Calculations on cubic GaCo (P2₁3, #198) with DFT (PBEsol) yield a mass density of 8.95 g cm⁻³, an E_hull (compound itself excluded from the hull) of 87 meV/atom and a density of states at the Fermi level of 0.91 per eV per atom.
With r²SCAN+U, we obtain for triclinic TiGdSiO₅ (P-1, #2) a mass density of 5.50 g cm⁻³ and an E_hull (compound itself excluded from the hull) of -19 meV/atom.
Calculations on monoclinic GaBiS₃ (Cm, #8) with r²SCAN+rVV10 yield a mass density of 5.00 g cm⁻³ and an E_coh of 3.56 eV/atom.
Calculations on hexagonal Ru₃Y₅ (P6₃/mcm, #193) with DFT (r2SCAN) yield a mass density of 6.70 g cm⁻³, an E_hull (compound itself excluded from the hull) of 36 meV/atom, an E_coh of 5.23 eV/atom and a density of states at the Fermi level of 0.66 per eV per atom.
Calculations on orthorhombic Ag₂GeSeS₂ (Cmc2₁, #36) with DFT (r2SCAN) yield a mass density of 5.07 g cm⁻³, an E_hull (compound itself excluded from the hull) of 7 meV/atom and an E_coh of 3.28 eV/atom.
With DFT (r2SCAN), we obtain for wolframite-type ScTaO4 (P2/c) a mass density of 6.89 g cm⁻³ and an E_coh of 7.37 eV/atom.
With r²SCAN+rVV10, we obtain for Ga2Si5O13 (C2/c) a mass density of 4.96 g cm⁻³, an E_hull (compound itself excluded from the hull) of 140 meV/atom and an E_coh of 6.05 eV/atom.
Calculations on CoOs2Au2Al4 (I4mm) with DFT (r2SCAN) yield a mass density of 12.41 g cm⁻³, an E_hull (compound itself excluded from the hull) of 21 meV/atom, an E_coh of 5.10 eV/atom and a density of states at the Fermi level of 0.42 per eV per atom.
With DFT (r2SCAN), we obtain for Sc14ThN15 (I4/m) a mass density of 5.00 g cm⁻³, an E_hull (compound itself excluded from the hull) of 40 meV/atom, an E_coh of 6.58 eV/atom and a density of states at the Fermi level of 0.08 per eV per atom.
With DFT (r2SCAN), we obtain for tetragonal Pd₂SrAs₂ (P4/mmm, #123) a mass density of 7.39 g cm⁻³, an E_hull (compound itself excluded from the hull) of 18 meV/atom, an E_coh of 3.97 eV/atom and a density of states at the Fermi level of 0.26 per eV per atom.
Calculations on L21 FeCo₂Si with DFT (r2SCAN) yield a mass density of 7.63 g cm⁻³, an E_hull (compound itself excluded from the hull) of -43 meV/atom, an E_coh of 5.11 eV/atom and a density of states at the Fermi level of 0.17 per eV per atom.
Calculations on monoclinic PdCuRbSe₅ (P2₁/m, #11) with DFT (r2SCAN) yield a mass density of 5.21 g cm⁻³, an E_hull (compound itself excluded from the hull) of -15 meV/atom and an E_coh of 3.18 eV/atom.
Calculations on cubic Nb₄Ag₃O₁₂ (Im-3, #204) with DFT (r2SCAN) yield a mass density of 6.26 g cm⁻³, an E_hull (compound itself excluded from the hull) of 36 meV/atom, an E_coh of 5.75 eV/atom and a density of states at the Fermi level of 0.38 per eV per atom.
Calculations on orthorhombic VSbO₃ (Pnma, #62) with r²SCAN+rVV10 yield a mass density of 6.32 g cm⁻³, an E_hull (compound itself excluded from the hull) of 191 meV/atom and an E_coh of 5.17 eV/atom.
Calculations on rhombohedral Ge₃₁TcTe₈Se₂₄ (R3m, #160) with r²SCAN+rVV10 yield a mass density of 5.65 g cm⁻³ and an E_coh of 3.50 eV/atom.
Calculations on monoclinic Ti₁₃Ca₁₄H₂O₃₉ (Pm, #6) (NSP calculation) with r²SCAN+U yield a mass density of 3.81 g cm⁻³.
With DFT (r2SCAN), we obtain for monoclinic CrNa₂O₃ (Cc, #9) a mass density of 3.15 g cm⁻³, an E_hull (compound itself excluded from the hull) of 92 meV/atom and an E_coh of 4.36 eV/atom.
With DFT (r2SCAN), we obtain for triclinic NaSr₄GdYAlB₆O₁₈ (P1, #1) a mass density of 4.38 g cm⁻³ and an E_hull (compound itself excluded from the hull) of 23 meV/atom.
Calculations on Si2C3H6 (R-3c) with DFT (r2SCAN) yield a mass density of 1.70 g cm⁻³, an E_hull (compound itself excluded from the hull) of 133 meV/atom and an E_coh of 4.32 eV/atom.
Calculations on monoclinic Ti₆CaO₁₂ (C2/m, #12) with DFT (r2SCAN) yield a mass density of 3.80 g cm⁻³, an E_hull (compound itself excluded from the hull) of 36 meV/atom and an E_coh of 6.67 eV/atom.
Calculations on monoclinic Sr₁₀As₂Se₇ (C2/m, #12) with DFT (r2SCAN) yield a mass density of 4.31 g cm⁻³ and an E_coh of 4.26 eV/atom.
With r²SCAN+rVV10, we obtain for GaGe3As4 (P4332) a mass density of 5.00 g cm⁻³, an E_hull (compound itself excluded from the hull) of 117 meV/atom and an E_coh of 3.47 eV/atom.
With DFT (r2SCAN), we obtain for cubic IrNbSi (F-43m, #216) a mass density of 10.03 g cm⁻³, an E_hull (compound itself excluded from the hull) of 91 meV/atom and an E_coh of 6.92 eV/atom.
Calculations on orthorhombic Sn₄PdCa₂₃O₃₂ (Cmmm, #65) with r²SCANh yield a mass density of 3.91 g cm⁻³.